MoC in P-6m2, interstitial Sn / optB86b-vdW on r2SCAN geometries (remark: not checked against measurements; it pushes an atom of C off its site) / Sn defect formation energy (reference: elemental bulk Sn) 11.30 eV
IrSi in Pnma, Co on Si's site / RPBE on r2SCAN geometries (remark: not checked against measurements) / Co impurity formation energy, referenced to bulk Co and bulk Si 2.78 eV
AlV2C in #194, interstitial gallium atom (Ga(i)) / RPBE on r2SCAN geometries (remark: not checked against measurements) / Ga defect formation energy (reference: elemental bulk Ga) 3.07 eV
Hf in P63/mmc, Sc on Hf's site / optB86b-vdW on r2SCAN geometries (remark: not checked against measurements) / Sc defect formation energy (reference: elemental bulk Sc) -0.12 eV
VN in #187, gallium incorporated on the nitrogen sublattice (Ga(N)), rich limits from the elemental reference phases or the onset of spontaneous vacancy formation, neglecting secondary compound phases / optB86b-vdW on r2SCAN geometries (remark: not checked against measurements) / defect formation energy of dissolved Ga, V-rich chemical potentials, bulk Ga reference 6.05 eV / defect formation energy of dissolved Ga, N-rich chemical potentials, bulk Ga reference 8.79 eV
PtAl2 in Fm-3m, V on Pt's site, rich limits set by the pure elements or spontaneous vacancies, ignoring other compounds / r²SCAN (remark: not checked against measurements) / defect formation energy of dissolved V, Pt-rich chemical potentials, bulk V reference 4.51 eV / defect formation energy of dissolved V, Al-rich chemical potentials, bulk V reference 1.61 eV
non-crystalline SiOₓ of composition x = 1.5 (Si44O66 cell), one HF molecule, lowest-energy site in one cell, centered 2.68 Å from the nearest atom of the pristine glass, shortest contact H–O 1.73 Å / PBE0-D3(BJ) on r2SCAN+rVV10 geometries (remark: not checked against measurements; the glass is a bond-switching model) / insertion energy (from the gas phase, negative when bound) -0.46 eV
TiC in Fm-3m, interstitial I, most stable site, I takes a site of C and pushes that atom out, I next to 6 Ti and 13 C, host C displaced off the lattice sites, I taken from I2 gas / r2SCAN+rVV10 on rescaled r2SCAN geometries (remark: not checked against measurements; the small cell strains the interstitial, raising its energy) / energy of solution ΔE_sol (ZPE not included) 9.63 eV / heat of solution with the ZPE correction calculated in r2SCAN 9.67 eV
CoSi2 in Fm-3m, P trapped at a vacancy of Si, P next to 4 Co and 6 Si, including the vacancy's formation, P taken from P2 gas, removed Si referred to the pure element / PBEsol on rescaled r2SCAN geometries (remark: not checked against measurements) / energy of solution ΔE_sol (ZPE not included) -1.11 eV / heat of solution with the ZPE correction calculated in r2SCAN -1.07 eV
Ga atom dissolved interstitially in amorphous Ni60Nb40, largest interstitial voids as initial sites, relaxed, arithmetic mean over sites / PBEsol on r2SCAN geometries (remark: not checked against measurements; a learned potential made the glass) / formation energy in the Ga-rich limit (bulk Ga reference) -0.08 eV / solution energy at the easiest hop's saddle against bulk Ga 1.11 eV
amorphous TiSi2O6, one Kr atom, at one cell's lowest site, centred 3.21 Å from the nearest atom of the undisturbed glass, closest contact Kr to O 3.25 Å / PBE0-D3(BJ) on r2SCAN+rVV10 geometries (remark: not checked against measurements; a learned potential made the glass) / insertion energy (from the gas phase, negative when bound) -0.31 eV
Al3Ni2 in #164, gold incorporated on the aluminum sublattice (Au(Al)), most favorable crystallographically distinct site / RPBE on r2SCAN geometries (remark: not checked against measurements) / Au impurity formation energy, referenced to bulk Au and bulk Al 0.98 eV
extra Au atom in fluorosilicate glass (SiOF) with 7% F, charge 0 e, most stable site in each amorphous cell, cell-averaged / r²SCAN (remark: not checked against measurements; the glass is a bond-switching model) / formation energy in the Au-rich limit (bulk Au reference) 3.06 eV / E_sol vs. isolated Au atom -0.37 eV
MoN in #62, gallium incorporated on the molybdenum sublattice (Ga(Mo)), rich limits from the elemental reference phases or the onset of spontaneous vacancy formation, neglecting secondary compound phases / RPBE on r2SCAN geometries (remark: not checked against measurements; the perfect host can distort, which makes this less sure) / defect formation energy of dissolved Ga, Mo-rich chemical potentials, bulk Ga reference 1.96 eV / defect formation energy of dissolved Ga, N-rich chemical potentials, bulk Ga reference 1.52 eV
Pd2Si in #189, yttrium incorporated on the palladium sublattice (Y(Pd)), most favorable crystallographically distinct site / r²SCAN (remark: not checked against measurements) / Y impurity formation energy, referenced to bulk Y and bulk Pd -0.56 eV
Al in #225, interstitial phosphorus atom (P(i)), ground-state site, P neighbors: 6 Al, host Al off-lattice, P source: PH3, by-product: H2 / RPBE on rescaled r2SCAN geometries (remark: not checked against measurements) / energy of solution ΔE_sol (ZPE not included) 2.40 eV / heat of solution with the ZPE correction calculated in r2SCAN 2.22 eV
TaTiN2 in #141, germanium incorporated on the nitrogen sublattice (Ge(N)), ordered alloy / r²SCAN (remark: not checked against measurements) / defect formation energy of dissolved Ge, chemical potentials set by bulk Ge and N2 6.42 eV
Ti2N in P42/mnm, interstitial Cr / r²SCAN (remark: not checked against measurements) / Cr defect formation energy (reference: elemental bulk Cr) 4.92 eV
Mo2C in Pbcn, interstitial Li / r²SCAN (remark: not checked against measurements) / Li defect formation energy (reference: elemental bulk Li) 2.95 eV
Mo3Si in Pm-3n, Mn on Mo's site, rich limits set by the pure elements or spontaneous vacancies, ignoring other compounds / RPBE on r2SCAN geometries (remark: not checked against measurements) / defect formation energy of dissolved Mn, Mo-rich chemical potentials, bulk Mn reference 0.47 eV / defect formation energy of dissolved Mn, Si-rich chemical potentials, bulk Mn reference 0.07 eV
added Cr atom in a-SiN:H (H content 20 at.%), charge 0 e, most stable site in each amorphous cell, cell-averaged / PBEsol on r2SCAN geometries (remark: not checked against measurements; the glass is a bond-switching model; the guest binds to a flaw of the glass in some cells) / formation energy in the Cr-rich limit (bulk Cr reference) 1.59 eV / E_sol vs. isolated Cr atom -3.15 eV
Si atom dissolved interstitially in amorphous TaB2, largest interstitial voids as initial sites, relaxed, arithmetic mean over sites / PBEsol on r2SCAN geometries (remark: not checked against measurements; a learned potential made the glass) / formation energy in the Si-rich limit (bulk Si reference) 0.65 eV
an extra Sb atom in hydrogenated amorphous silicon, with 10% H, charge -1, Fermi level at mid-gap, mean over cells' lowest sites / DD-PBE0 on r2SCAN geometries (remark: not checked against measurements; a learned potential made the glass; an electronic state is unsure; the glass settled further in some cells) / E_sol vs. isolated Sb atom -2.51 eV
MoP in #187, iridium incorporated on the molybdenum sublattice (Ir(Mo)), rich limits from the elemental reference phases or the onset of spontaneous vacancy formation, neglecting secondary compound phases / RPBE on r2SCAN geometries (remark: not checked against measurements) / defect formation energy of dissolved Ir, Mo-rich chemical potentials, bulk Ir reference 1.65 eV / defect formation energy of dissolved Ir, P-rich chemical potentials, bulk Ir reference 0.40 eV